La3Au4Sn2 (C2/m, no. 12) / r2SCAN meta-GGA / width of hyperbolic range: 0.00 eV / mean interband ε2 from 800 to 2500 nm: 33
Fe3Al (P4/mmm, no. 123) / r2SCAN meta-GGA / width of hyperbolic range: 0.00 eV / mean interband ε2 from 800 to 2500 nm: 39
Sr2MgNi3Sn4 (P-4m2, no. 115) / r2SCAN meta-GGA / width of hyperbolic range: 0.00 eV / mean interband ε2 from 800 to 2500 nm: 27
Ca8In (I4/mmm) / r2SCAN meta-GGA / width of hyperbolic range: 0.00 eV / mean interband ε2 from 800 to 2500 nm: 34
NdNi2Bi2 (P4/nmm, no. 129) / r2SCAN meta-GGA / width of hyperbolic range: 0.00 eV / mean interband ε2 from 800 to 2500 nm: 35
Mg8NiAu2 (C2/m, no. 12) / r2SCAN meta-GGA / width of hyperbolic range: 0.00 eV / mean interband ε2 from 800 to 2500 nm: 36
SrPdCu2Ga (Imm2, no. 44) / r2SCAN meta-GGA / width of hyperbolic range: 0.00 eV / mean interband ε2 from 800 to 2500 nm: 37
YPdZnSi2 (I-4m2, no. 119) / r2SCAN meta-GGA / width of hyperbolic range: 0.00 eV / mean interband ε2 from 800 to 2500 nm: 22
Ca2Mg (P4/mmm) / r2SCAN meta-GGA / width of hyperbolic range: 0.00 eV / mean interband ε2 from 800 to 2500 nm: 19
La2Ag6Al3 (P-62m) / r2SCAN meta-GGA / width of hyperbolic range: 0.00 eV / mean interband ε2 from 800 to 2500 nm: 47
La2Ni4AlSn3 (P-4m2, no. 115) / r2SCAN meta-GGA / width of hyperbolic range: 0.00 eV / mean interband ε2 from 800 to 2500 nm: 25
SrMg3Cu2 (P6/mmm, no. 191) / r2SCAN meta-GGA / width of hyperbolic range: 0.00 eV / mean interband ε2 from 800 to 2500 nm: 40
LaAg4ZnAl2 (R-3m, no. 166) / r2SCAN meta-GGA / width of hyperbolic range: 0.00 eV / mean interband ε2 from 800 to 2500 nm: 46
Ca2RhSi3 (Fmmm, no. 69) / r2SCAN meta-GGA / width of hyperbolic range: 0.50 eV / mean interband ε2 from 800 to 2500 nm: 27
Y3Pt2Ga7 (Cmmm, no. 65) / r2SCAN meta-GGA / width of hyperbolic range: 0.00 eV / mean interband ε2 from 800 to 2500 nm: 37
Rh7Sn3 (C2/m) / r2SCAN meta-GGA / width of hyperbolic range: 0.00 eV / mean interband ε2 from 800 to 2500 nm: 55